Simulation summary

HSE06 ΔSCF on r²SCAN+rVV10 geometries gives a surface In atom (bonded to 3 As, and to N of the adsorbate; 0.2 Å below the adsorbate-free surface's top heavy atom) beside the adsorbed product of the step NH3 → NH2* + H* (NH3 dissociates at a bond to H) on bare InAs(110) surface (θ = 0.64 nm⁻²) (remark: its lab check passed, but had no case like this; the product may have lower forms) a core-level In 3d5/2 binding-energy shift (relative to the substrate's own line) of -0.29 eV.